{"compound": "O interstitial near the amorphous Al2O3/amorphous InGa3Zn2O8 interface", "system": "at a depth of 2.4 Å in amorphous Al2O3 from interface 1, bonded to 3 Al + 1 O for q = 0 and to 4 Al for q = -2", "method": "HSE06", "remark": "one site in one model; shallow levels aren't counted", "stable charge state at the a-InGa3Zn2O8 VBM [e]": 0.00, "stable defect charge for the Fermi level at the bottom of the conduction band of amorphous InGa3Zn2O8 [e]": -2}